Mo(CH2CHCH2)Cp(CO)2 adsorbed on Mo(110) precovered with 11.4 O per nm², surface cell area 1.75 nm² by rev-vdW-DF2 (remark: the layer rearranges into a higher form than its reference, and a lower one may exist; the layer has a lower arrangement that the search missed) => d(C–H) in the adsorbate 1.15 Å, r<sub>max</sub>(C–O), adsorbate-internal bonds 1.34 Å